Computed values

surface dissociation step (CH₃)₃CNH₂* + * → CH₃C(CH₂)(CH₃)NH₂* + H* on N/Ti-terminated TiN(100) | r²SCAN+rVV10//rev-vdW-DF2 (remark: the same calculation in rev-vdW-DF2 missed its lab check) | barrier height from the adsorbed reactant to the transition state 1.35 eV | transition-state energy referenced to the vapor-phase reactant 0.14 eV
surface reaction SiIOC(CH₃)(CHC(CH₃)(O))(ads) → acac(ads) + SiI(ads) on NiSi₂(111) with Si termination, acac: acetylacetonate | rev-vdW-DF2 (remark: this method missed its lab check) | barrier height from the adsorbed reactant to the transition state 1.23 eV
surface dissociation step HfNCl₃* + * → HfNCl₂* + Cl* on Hf/N-terminated HfN(100) | r²SCAN+rVV10//rev-vdW-DF2 (remark: the same calculation in rev-vdW-DF2 missed its lab check; the program warned about an electronic state) | barrier height from the adsorbed reactant to the transition state 0.69 eV
the reaction RuH2* → RuH* + H* on Al-terminated RuAl(100) | RPBE//rev-vdW-DF2 | barrier height from the adsorbed reactant to the transition state 1.18 eV
reaction C2* → 2 C* on Si/Ti-terminated C54-TiSi2(131) (axes a < b < c) | rev-vdW-DF2 (remark: this method missed its lab check; the saddle has no imaginary mode on a rigid slab; the surface itself rearranges; a much lower path may exist) | barrier height from the adsorbed reactant to the transition state 1.68 eV
(CH₃)₃CNH* → (CH₃)₃CN* + H* on the Si-terminated TaSi₂(101̄2) surface | RPBE//rev-vdW-DF2 | barrier height from the adsorbed reactant to the transition state 1.24 eV
the reaction CH2C(C)C(CH2)O* → CH2CO* + CH2CC* on Ru(10-11) | optB88-vdW//rev-vdW-DF2 (remark: the same calculation in rev-vdW-DF2 missed its lab check) | barrier height from the adsorbed reactant to the transition state 0.67 eV
CH₃CH* dissociation to CH₂CH* + H* at the (111) surface of nickel | r²SCAN+rVV10//rev-vdW-DF2 (remark: the same calculation in rev-vdW-DF2 missed its lab check) | barrier height from the adsorbed reactant to the transition state 0.52 eV
decomposition of adsorbed Al(acac)(CH₃CH(CH₂)CH₃)2 to adsorbed Al(acac)(CH₃CH(CH₂)CH₃) and adsorbed CH₃CH(CH₂)CH₃ on the Al/Rh-terminated (110) surface of RhAl, acac: acetylacetonate | rev-vdW-DF2 (remark: this method missed its lab check; only an estimate, as no saddle converged) | barrier height from the adsorbed reactant to the transition state 0.34 eV | transition-state energy referenced to the vapor-phase reactant -1.46 eV
P2(a) → 2 P(a) step on an Al₃Ti(110) slab with Al termination | r²SCAN+rVV10//rev-vdW-DF2 (remark: the same calculation in rev-vdW-DF2 missed its lab check) | barrier height from the adsorbed reactant to the transition state 0.45 eV
reaction Rh(acac)(cod)* → Rh(CH3C(O)CHC(CH2)O)(cod)* + H* on Rh(211), acac: acetylacetonate, cod: 1,5-cyclooctadiene | optB88-vdW//rev-vdW-DF2 (remark: the same calculation in rev-vdW-DF2 missed its lab check) | barrier height from the adsorbed reactant to the transition state 0.57 eV | transition-state energy referenced to the vapor-phase reactant -2.45 eV
C–H bond scission of adsorbed CH to C* and H* on Ir(111) | optB88-vdW//rev-vdW-DF2 (remark: the same calculation in rev-vdW-DF2 missed its lab check) | barrier height from the adsorbed reactant to the transition state 1.17 eV
the reaction cyclo[C(CH3)(SiCl3)CHCHCHCH]* → cyclo[C(CH3)(SiCl2)CHCHCHCH]* + Cl* on Si-terminated PtSi(011) (axes b < a < c) | r²SCAN+rVV10//rev-vdW-DF2 (remark: the same calculation in rev-vdW-DF2 missed its lab check) | barrier height from the adsorbed reactant to the transition state 1.41 eV | transition-state energy referenced to the vapor-phase reactant -0.80 eV
reaction Me-amd* → CH3NC(CH3)NCH2* + H* on Al/Ni-terminated NiAl(110), Me-amd: N,N'-dimethylacetamidinate | RPBE//rev-vdW-DF2 | barrier height from the adsorbed reactant to the transition state 1.40 eV
AlH₂(CH₃O)* → AlH₂* + CH₃O* on Al-terminated Al₃Ta(110) | r²SCAN+rVV10//rev-vdW-DF2 (remark: the same calculation in rev-vdW-DF2 missed its lab check; the top lies below the separated reactants or products) | barrier height from the adsorbed reactant to the transition state 0.53 eV | transition-state energy referenced to the vapor-phase reactant -2.24 eV
SiF₃* → SiF₂* + F* on the Si-terminated Mo₃Si(110) surface | rev-vdW-DF2 (remark: this method missed its lab check) | barrier height from the adsorbed reactant to the transition state 0.44 eV